{"formula": "rutile TiO2/GeO2 (101) superlattice", "case": "alternating 1 and 3 cation planes, zero stress", "xc": "HSE06 on r2SCAN+rVV10 geometries", "remark": "not checked against measurements", "energy above the phase-separated mixture of 0.25 rutile TiO2 and 0.75 rutile GeO2 [meV per formula unit]": 67.1}